DFT results

With harmonic transition-state theory on rev-vdW-DF2, we obtain for the reaction HF* → F* + H* on Al-terminated Al3Ta(110) (remark: this method missed its lab check on barriers) a log10 of the forward rate constant in s⁻¹ (200 °C) of 11.6, a log10 of the forward rate constant in s⁻¹ (300 °C) of 11.6, a log10 of the forward rate constant in s⁻¹ (400 °C) of 11.6, a log10 of the backward rate constant in s⁻¹ (300 °C, per site at unit coverages) of 1.0 and a log10 of the reaction probability per collision from the gas (300 °C) of -0.2.
Calculations on *CH₃C(O)CHC(CH₂)O → *CH₂C(O)CHC(CH₂)O + *H over Rh(211) with harmonic transition-state theory on rev-vdW-DF2 (remark: this method missed its lab check on barriers) yield a log10 of the forward rate constant in s⁻¹ (200 °C) of 8.3, a log10 of the forward rate constant in s⁻¹ (300 °C) of 9.0, a log10 of the forward rate constant in s⁻¹ (400 °C) of 9.6 and a log10 of the backward rate constant in s⁻¹ (300 °C, per site at unit coverages) of 6.4.
With harmonic transition-state theory on optB88-vdW//rev-vdW-DF2, we obtain for *RuCl(CO)₃ → *RuCl(CO)₂ + *CO on the Al-terminated (100) facet of RuAl (remark: the same calculation in rev-vdW-DF2 missed its lab check on barriers; the saddle has no imaginary mode on a rigid slab) a log10 of the forward rate constant in s⁻¹ (200 °C) of 7.2, a log10 of the forward rate constant in s⁻¹ (300 °C) of 8.2, a log10 of the forward rate constant in s⁻¹ (400 °C) of 8.9 and a log10 of the backward rate constant in s⁻¹ (300 °C, per site at unit coverages) of 5.4.
With harmonic transition-state theory on r2SCAN+rVV10//rev-vdW-DF2, we obtain for the decomposition of the PH adsorbate to H and P adatoms on cobalt (0001) (remark: the same calculation in rev-vdW-DF2 missed its lab check on barriers; the path may rise further; only an estimate, as no saddle converged) a log10 of the forward rate constant in s⁻¹ (200 °C) of 12.2, a log10 of the forward rate constant in s⁻¹ (300 °C) of 12.4, a log10 of the forward rate constant in s⁻¹ (400 °C) of 12.6 and a log10 of the backward rate constant in s⁻¹ (300 °C, per site at unit coverages) of 8.0.
Calculations on SiH₂OC(CH₃)(CHC(CH₃)(O))(a) → SiHOC(CH₃)(CHC(CH₃)(O))(a) + H(a) on CoSi₂ (110) with Co/Si termination with harmonic transition-state theory on r2SCAN+rVV10//rev-vdW-DF2 (remark: the same calculation in rev-vdW-DF2 missed its lab check on barriers) yield a log10 of the forward rate constant in s⁻¹ (200 °C) of 12.1, a log10 of the forward rate constant in s⁻¹ (300 °C) of 12.4, a log10 of the forward rate constant in s⁻¹ (400 °C) of 12.6 and a log10 of the backward rate constant in s⁻¹ (300 °C, per site at unit coverages) of 13.1.
With harmonic transition-state theory on RPBE//rev-vdW-DF2, we obtain for *SiF₃N(CH₃)₂ → *SiF₂N(CH₃)₂ + *F on the Co/Si-terminated CoSi(100) facet (remark: the reactant is unbound in this method, so this means little) a log10 of the forward rate constant in s⁻¹ (200 °C) of 2.6, a log10 of the forward rate constant in s⁻¹ (300 °C) of 4.2 and a log10 of the forward rate constant in s⁻¹ (400 °C) of 5.3.
Calculations on the reaction CH2CH* + O* → C2H2* + OH* on Mo(321) with harmonic transition-state theory on r2SCAN+rVV10//rev-vdW-DF2 (remark: the same calculation in rev-vdW-DF2 missed its lab check on barriers) yield a log10 of the forward rate constant in s⁻¹ (200 °C, per site at unit coverages) of -0.5, a log10 of the forward rate constant in s⁻¹ (300 °C, per site at unit coverages) of 2.0, a log10 of the forward rate constant in s⁻¹ (400 °C, per site at unit coverages) of 3.7 and a log10 of the backward rate constant in s⁻¹ (300 °C, per site at unit coverages) of 0.2.
With harmonic transition-state theory on RPBE//rev-vdW-DF2, we obtain for the step in which adsorbed CH₃CH₂OH and adsorbed Cl react to give adsorbed CH₃CH₂O and adsorbed HCl on Cu(111) (remark: a lower minimum lies just before the saddle) a log10 of the forward rate constant in s⁻¹ (200 °C, per site at unit coverages) of 1.6, a log10 of the forward rate constant in s⁻¹ (300 °C, per site at unit coverages) of 3.6 and a log10 of the forward rate constant in s⁻¹ (400 °C, per site at unit coverages) of 5.0.
Calculations on the reaction Ni(CH3NC(CH2)NCH3)(Me-amd)* → Ni(Me-amd)* + CH3NC(CH2)NCH3* on Si-terminated NiSi2(111) (Me-amd: N,N'-dimethylacetamidinate) with harmonic transition-state theory on rev-vdW-DF2 (remark: this method missed its lab check on barriers) yield a log10 of the forward rate constant in s⁻¹ (200 °C) of 10.8, a log10 of the forward rate constant in s⁻¹ (300 °C) of 11.0, a log10 of the forward rate constant in s⁻¹ (400 °C) of 11.2 and a log10 of the backward rate constant in s⁻¹ (300 °C, per site at unit coverages) of 2.5.
With harmonic transition-state theory on rev-vdW-DF2, we obtain for *Ir(C₂H₅)(CO)₃ → *Ir(C₂H₄)(CO)₃ + *H on the Al/Ir-terminated IrAl(110) facet (remark: this method missed its lab check on barriers) a log10 of the forward rate constant in s⁻¹ (200 °C) of 4.7, a log10 of the forward rate constant in s⁻¹ (300 °C) of 6.0, a log10 of the forward rate constant in s⁻¹ (400 °C) of 7.0 and a log10 of the backward rate constant in s⁻¹ (300 °C, per site at unit coverages) of 2.3.
With harmonic transition-state theory on rev-vdW-DF2, we obtain for the Ir(211) surface step *Ir(acac)2 + *H → *Ir(acac) + *Hacac (Hacac: acetylacetone (enol), acac: acetylacetonate) (remark: this method missed its lab check on barriers; the path may rise further; a lower path, on which other bonds change too, may exist; the barrier may be far too high, as the path may not begin at the reactant's lowest pose; only an estimate, as no saddle converged) a log10 of the forward rate constant in s⁻¹ (200 °C, per site at unit coverages) of -9.6, a log10 of the forward rate constant in s⁻¹ (300 °C, per site at unit coverages) of -5.8, a log10 of the forward rate constant in s⁻¹ (400 °C, per site at unit coverages) of -3.1 and a log10 of the backward rate constant in s⁻¹ (300 °C, per site at unit coverages) of -3.3.
Calculations on the step in which adsorbed CoHCl and adsorbed H react to give adsorbed CoCl and adsorbed H₂ on Al/Co-terminated CoAl(110) with harmonic transition-state theory on rev-vdW-DF2 (remark: this method missed its lab check on barriers; the program warned about an electronic state; only an estimate, as no saddle converged) yield a log10 of the forward rate constant in s⁻¹ (200 °C, per site at unit coverages) of 0.8, a log10 of the forward rate constant in s⁻¹ (300 °C, per site at unit coverages) of 2.9, a log10 of the forward rate constant in s⁻¹ (400 °C, per site at unit coverages) of 4.4 and a log10 of the backward rate constant in s⁻¹ (300 °C, per site at unit coverages) of 9.8.
Calculations on loss of one H atom from adsorbed HCHO to the surface, forming HCO* and H*, on Si-terminated WSi₂(112) in the tetragonal phase with harmonic transition-state theory on r2SCAN+rVV10//rev-vdW-DF2 (remark: the same calculation in rev-vdW-DF2 missed its lab check on barriers) yield a log10 of the forward rate constant in s⁻¹ (200 °C) of 1.6, a log10 of the forward rate constant in s⁻¹ (300 °C) of 3.6, a log10 of the forward rate constant in s⁻¹ (400 °C) of 5.0, a log10 of the backward rate constant in s⁻¹ (300 °C, per site at unit coverages) of 4.3 and a log10 of the reaction probability per collision from the gas (300 °C) of 0.0.
With harmonic transition-state theory on r2SCAN+rVV10//rev-vdW-DF2, we obtain for *NbCl₄ → *NbCl₃ + *Cl on NbSi₂(101̄2) (Si-terminated) (remark: the same calculation in rev-vdW-DF2 missed its lab check on barriers; the saddle is mainly another motion than the bond's breaking) a log10 of the forward rate constant in s⁻¹ (200 °C) of 11.0, a log10 of the forward rate constant in s⁻¹ (300 °C) of 11.3 and a log10 of the forward rate constant in s⁻¹ (400 °C) of 11.6.
Calculations on the reaction Mo(N(CH3)2)4* + H* → Mo(N(CH3)2)3* + HN(CH3)2* on Mo/N-terminated β-Mo2N(001) with harmonic transition-state theory on rev-vdW-DF2 (remark: this method missed its lab check on barriers; a lower path, on which other bonds change too, may exist) yield a log10 of the forward rate constant in s⁻¹ (200 °C, per site at unit coverages) of 0.7, a log10 of the forward rate constant in s⁻¹ (300 °C, per site at unit coverages) of 3.0, a log10 of the forward rate constant in s⁻¹ (400 °C, per site at unit coverages) of 4.6 and a log10 of the backward rate constant in s⁻¹ (300 °C, per site at unit coverages) of -8.7.
Calculations on the reaction SiH* → H* + Si* on Ni/Si-terminated NiSi(111) with harmonic transition-state theory on optB88-vdW//rev-vdW-DF2 (remark: the same calculation in rev-vdW-DF2 missed its lab check on barriers) yield a log10 of the forward rate constant in s⁻¹ (200 °C) of 6.9, a log10 of the forward rate constant in s⁻¹ (300 °C) of 8.0, a log10 of the forward rate constant in s⁻¹ (400 °C) of 8.8 and a log10 of the backward rate constant in s⁻¹ (300 °C, per site at unit coverages) of 5.6.